DFT results

An O atom (bonded to 1 In, 1 Ga and 1 Zn at 1.84 to 2.06 Å) in reduced-density amorphous InGaZnO4 (ρ = 5.53 g cm⁻³) (non-defective cell, melt-quench realization 1) was studied in r2SCAN with semicore states (remark: such values missed their lab check; a learned potential made the glass; the sign means little, as η is near 1), where its nuclear quadrupole coupling constant C_Q of ¹⁷O equals -5.03 MHz.